Simulation summary

1. dehydrated a-SiO<sub>2</sub> surface carrying free OH groups (1.4 per nm²) alongside strained, exposed Si atoms, Cl atom (bonded to Si of the surface) of reacted BCl3 (split into BCl2 (on O) and Cl (on Si)), 0.69 nm⁻² coverage: r²SCAN ΔSCF on r²SCAN+rVV10 geometries (remark: its lab check passed, but had no case like this; one small patch, and a learned potential made the glass; the surface is metastable, as it has a lower form; other products may be lower) Cl 2p3/2 binding energy (referenced to the vacuum level of the adsorbate-free surface, calibrated to one measured line) 206.03 eV
2. amorphous InGaZnO4 of low density (4.75 g/cm³), O atom (bonded to 1 In, 1 Ga and 1 Zn; 1.68 Å from the defect) at interstitial H (charge +1; as a hydroxyl; nearest metals In at 2.5 Å, In at 2.5 Å, Zn at 2.6 Å, In at 2.7 Å and In at 2.7 Å): HSE06 on r²SCAN geometries (remark: such values missed their lab check; a learned potential made the glass) oxygen-17 quadrupolar coupling C_Q 4.81 MHz